Computed values

1. LaZn$_{3}$P$_{3}$ [P6$_{3}$/m, no. 176]: DFT-r2SCAN (remark: has imaginary modes) highest polar longitudinal frequency 379 cm-1
2. β-indium iodate: r2SCAN and r2SCAN+rVV10 highest polar longitudinal frequency 846 cm-1
3. SrAlH$_{5}$ [Pbcm, no. 57]: DFT-r2SCAN highest polar longitudinal frequency 1821 cm-1
4. orthorhombic Ca2AgGaF8 [Cmmm]: DFT-r2SCAN highest polar longitudinal frequency 573 cm-1
5. aluminum oxide [C2/m, no. 12]: DFT-r2SCAN highest polar longitudinal frequency 970 cm-1
6. MgCoF$_{6}$ [R$\bar{3}$, no. 148]: r2SCAN+U and HSE06 highest polar longitudinal frequency 727 cm-1
7. ZnV$_{2}$O$_{4}$ [I4$_{1}$/a, no. 88]: PBEsol+U highest polar longitudinal frequency 669 cm-1
8. YCuSc$_{4}$S$_{8}$ [R3m, no. 160]: DFT-r2SCAN highest polar longitudinal frequency 398 cm-1
9. Sr6Co3FeO12 [C2]: r2SCAN+U and PBEsol+U highest polar longitudinal frequency 638 cm-1
10. CsGeB3O7 [Pna21]: DFT-r2SCAN highest polar longitudinal frequency 1523 cm-1
11. KSn(SO4)F [P-1]: DFT-r2SCAN highest polar longitudinal frequency 1219 cm-1
12. Rb$_{2}$Mn$_{3}$Se$_{4}$ [Ibam, no. 72]: r2SCAN+rVV10 and HSE06 highest polar longitudinal frequency 262 cm-1
13. NaTbS2 [R-3m]: DFT-r2SCAN highest polar longitudinal frequency 311 cm-1
14. K$_{6}$InTe$_{4}$Cl [P6$_{3}$mc, no. 186]: r2SCAN and r2SCAN+rVV10 highest polar longitudinal frequency 189 cm-1
15. BaP [P$\bar{6}$2m, no. 189]: r2SCAN and r2SCAN+rVV10 highest polar longitudinal frequency 243 cm-1
16. YFe(AsO$_{4}$)$_{2}$ [I$\bar{4}$m2, no. 119]: r2SCAN+U and HSE06 highest polar longitudinal frequency 970 cm-1
17. high-temperature yttrium borohydride: DFT-r2SCAN highest polar longitudinal frequency 2423 cm-1
18. La$_{2}$ScTaO$_{7}$ [Imma, no. 74]: DFT-r2SCAN highest polar longitudinal frequency 688 cm-1
19. Mn$_{2}$VF$_{6}$ [P4$_{2}$/mnm, no. 136]: r2SCAN+U and HSE06 highest polar longitudinal frequency 519 cm-1
20. CaMgCoF$_{6}$ [P$\bar{3}$1c, no. 163]: r2SCAN+U and HSE06 highest polar longitudinal frequency 559 cm-1
21. HfS2 [R-3m]: r2SCAN and r2SCAN+rVV10 highest polar longitudinal frequency 328 cm-1
22. Pb$_{9}$TiO$_{11}$ [P4, no. 75]: r2SCAN and r2SCAN+rVV10 highest polar longitudinal frequency 755 cm-1
23. AgCrTeO6 [Cc]: r2SCAN and HSE06 highest polar longitudinal frequency 725 cm-1
24. W$_{3}$MoSe$_{6}$S$_{2}$ [P3m1, no. 156]: r2SCAN and r2SCAN+rVV10 highest polar longitudinal frequency 423 cm-1
25. CuCoCrF$_{6}$ [P$\bar{3}$1c, no. 163]: r2SCAN+U and HSE06 highest polar longitudinal frequency 584 cm-1
26. γ-MnO2 [C2/m]: r2SCAN+U and HSE06 highest polar longitudinal frequency 824 cm-1
27. BaSrMgSbP [Cmc2$_{1}$, no. 36]: r2SCAN and r2SCAN+rVV10 highest polar longitudinal frequency 316 cm-1
28. Ca$_{3}$Cu$_{2}$Zn$_{2}$P$_{4}$ [P$\bar{3}$m1, no. 164]: DFT-r2SCAN highest polar longitudinal frequency 333 cm-1
29. MgPdTeO$_{6}$ [P$\bar{3}$1c, no. 163]: DFT-r2SCAN highest polar longitudinal frequency 714 cm-1
30. MnIn(BO$_{3}$)$_{2}$ [P$\bar{1}$, no. 2]: r2SCAN+U and HSE06 highest polar longitudinal frequency 1419 cm-1
31. SrGe$_{2}$O$_{5}$ [C2/c, no. 15]: DFT-r2SCAN highest polar longitudinal frequency 839 cm-1
32. BaCo$_{2}$(P$_{2}$O$_{7}$)$_{2}$ [P$\bar{1}$, no. 2]: r2SCAN+U and HSE06 highest polar longitudinal frequency 1265 cm-1